Formula; System; Theory; Remark; Energy relative to AbbA BccB stacking at 2 V/nm [meV per unit cell]
parallel bilayer GaSe at the midpoint of the sliding path from AbbA BccB to AbbA CaaC; planes listed from the bottom, A/B/C for anions, vertical displacement field given as D/ε0, positive values point upward, atomic coordinates frozen; rev-vdW-DF2; not checked against measurements; 14.00